Computed values

o-hafnium dioxide [Pca2_1], at p = 5 GPa by DFT (PBEsol) => electron effective mass 1.69 m_e
Br2Cl3F3 [Cm], -1.2% strain applied along the [010] axis by DFT (LDA) (remark: doubtful: it relaxed to a cell whose proportions differ from the given one's by over 8%) => electron effective mass 0.92 m_e
lanthanum yttrium oxide [C2/m], -3% biaxial strain in (001), no Poisson relaxation by PW91 => electron effective mass 1.30 m_e
GeSiO4 [Fmmm] by GLLB-SC => electron effective mass 0.59 m_e
AlGaPAs [Pmm2], -1.6% strain applied along the [010] axis by DFT (PBEsol) => electron effective mass 0.32 m_e
Ga4AlPAs4 [Cm] by PBEsol+D3 => electron effective mass 0.06 m_e
tetragonal perovskite barium titanium oxide, -0.5% strain applied along the [001] axis by vdW-DF-cx => electron effective mass 0.58 m_e [experiment: BaTiO3 (P4mm): electron mass 6.5 m_e (n-type)]
GaB5N3P3 [P-6m2], at 1 GPa by rev-vdW-DF2 => electron effective mass 0.35 m_e
lithium silver chloride LiAgCl2 [R-3m] by DFT (PBEsol) => electron effective mass 0.37 m_e
MoW3S6Te2 [Pm], under biaxial strain of +0.75% in the (001) plane by r2SCAN+D3(BJ) => electron effective mass 0.67 m_e
cubic perovskite CaHfO3 [Pm-3m] by DFT (PBE) => electron effective mass 0.51 m_e
ScCuSiO4 [I2_12_12_1], at p = 3 GPa by rSCAN => electron effective mass 0.68 m_e
WMoSe3Te [P3m1] by PBE+D3(BJ) => electron effective mass 0.49 m_e
Sc2Se2Te, 2D sheet, biaxially strained in plane by +1.5% by DFT (PBE) => electron effective mass 0.61 m_e
Pb2Cs2ClBr5 [Fmm2], under biaxial strain of -2.4% in the (010) plane by DFT (LDA) => electron effective mass 0.22 m_e
SbTaO4 [Pmn2_1] by rSCAN => electron effective mass 1.98 m_e
zirconium tin sulfide ZrSn3S8, 2D sheet, -1.5% in-plane uniaxial strain perpendicular to the shortest lattice vector by DFT (PBE) => electron effective mass 0.36 m_e
MgCdTe2 [P3m1], +0.75% biaxial strain in the (0001) plane by WC => electron effective mass 0.11 m_e
W2MoS6, sheet, +1% biaxial strain in its plane by DFT (PBE) => electron effective mass 0.35 m_e
Zn3SiO5 [P4/nmm], +0.5% biaxial strain in the (001) plane by DFT (PBE) => electron effective mass 0.27 m_e
rubidium potassium gold sulfide RbKAu6S4 [Cm] by DFT (LDA) => electron effective mass 0.35 m_e
magnesium metagermanate [R32] by PBEsol+D3(BJ) => electron effective mass 0.31 m_e
AlB3N4 [Imm2], at p = 1.5 GPa by DFT (r2SCAN) => electron effective mass 0.50 m_e
yttrium scandium aluminum oxide YScAl2O6 [P-3m1], with the lattice vectors of YLuAl2O6 by DFT (PBEsol) => electron effective mass 0.40 m_e